Computed values

Q: What does PBEsol give for IrSiTe (P2_1/c, no. 14) (remark: without LO-TO splitting)?
A: The maximum zone-center phonon frequency (no LO-TO splitting) is 479 1/cm.